Calculated properties

| Crystal | System | Functional | Remark | Result |
|---|---|---|---|---|
| bare W(110) surface | surface W atom (bonded to H and 10 W; level with the adsorbate-free surface's top heavy atom; one of 3 alike) beside the adsorbed product of the step Me* → CH2* + H* (earlier: Me is adsorbed alone), surface coverage 0.88 nm⁻² | r²SCAN on r²SCAN+rVV10 geometries | the product may have lower forms | W Bader charge (ground state) 0.09 e; net Bader charge of the core-ionized tungsten atom, core-hole charge included -0.49 e; highest minus lowest initial-state W 4f7/2 core-level shift (CLS) among like atoms 0.09 eV |
| monoclinic HfO2 | complex formed by tungsten replacing hafnium and sulfur replacing oxygen, charge +2, on the O site with 3 Hf at 2.04 to 2.14 Å, atom: W with 6 O at 1.87 to 2.17 Å and 1 S at 2.28 Å, part of the defect | DFT (r2SCAN) | - | net Bader charge on W in the ground state 2.84 e |
| AlN(10-10), with one OH on each top Al and one H on each top N | W atom (in F6W; bonded to 6 F, and to O of the surface) of reacted WF6 (turned into F6OW (with O from the slab, on Al)), coverage 1.08 per nm² | r²SCAN on r²SCAN+rVV10 geometries | the surface is metastable, as it has a lower form; other products may be lower; less sure, as electrons probably drifted into a level that the hole pulls down | net Bader charge of the core-ionized tungsten atom, core-hole charge included 3.11 e; change in adsorbate Bader electron population from the ground state to the core-hole state (overestimates electron transfer) 0.49 |